With r²SCAN, we obtain for the trigonal Fe<sub>7</sub>Ni<sub>2</sub> (0001) surface (P-3m1) (7.3 Å slab) a net magnetic moment μ of 2.48 μB per atom.